compound & symmetry & case & theory & remark & result \\
\hline
m-HfO$_2$ & - & pair made of an interstitial Li atom and a La substitutional on Hf, charge +1, spin 1/2, about C1 symmetry, nucleus: Li with 4 O at 1.83 to 2.02 Å and 3 Hf at 2.58 to 2.75 Å, part of the defect, 2.8 Å from the atom with the most spin & DD-PBE0 on HSE06 geometries & - & isotropic hyperfine constant a(⁷Li) -1.48 MHz; lithium-7 axial hyperfine parameter (A∥ − a$_{iso}$)/2 1.46 MHz; ⁷Li quadrupolar coupling constant C$_Q$ -0.24 MHz; local spin population from Voronoi analysis -0.004 electrons \\
MgO & Fm-3m & Li on Mg's site next to N on O's site, charge 0, spin 1, about C2v symmetry, nucleus: Li with 5 O at 1.96 to 2.16 Å and 1 N at 2.28 Å, part of the defect, 2.28 Å from the atom with the most spin & DD-PBE0 on HSE06 geometries & - & isotropic hyperfine constant a(⁷Li) 0.15 MHz; lithium-7 axial hyperfine parameter (A∥ − a$_{iso}$)/2 2.47 MHz; ⁷Li quadrupolar coupling constant C$_Q$ 0.04 MHz; local spin population from Voronoi analysis 0.018 electrons \\
monoclinic Ga$_2$O$_3$ & - & Li substitutional on Ga, charge +1, spin 3/2, on the Ga site with 4 O at a mean 1.84 Å, about Cs symmetry, nucleus: Li with 4 O at 1.81 to 1.93 Å, part of the defect, 1.93 Å from the atom with the most spin & PBEsol on HSE06 geometries & the ground state is unsure & isotropic hyperfine constant a(⁷Li) -2.52 MHz; lithium-7 axial hyperfine parameter (A∥ − a$_{iso}$)/2 -0.53 MHz; ⁷Li quadrupolar coupling constant C$_Q$ 0.15 MHz; local spin population from Voronoi analysis -0.008 electrons \\
diamond cubic Si & Fd-3m & Pt on Si's site next to interstitial Li, charge -1, spin 1, about Cs symmetry, nucleus: Li with 1 Pt at 2.45 Å and 9 Si at 2.45 to 2.77 Å, part of the defect, 2.45 Å from the atom with the most spin & HSE06 hybrid DFT & the ground state is unsure; sensitive to the k-mesh & isotropic hyperfine constant a(⁷Li) 2.24 MHz; lithium-7 axial hyperfine parameter (A∥ − a$_{iso}$)/2 0.45 MHz; ⁷Li quadrupolar coupling constant C$_Q$ 0.17 MHz; local spin population from Voronoi analysis 0.037 electrons; net s-electron spin within the atom's projector augmented-wave sphere 0.001 electrons; local p-channel spin population (PAW-sphere projection) 0.003 electrons \\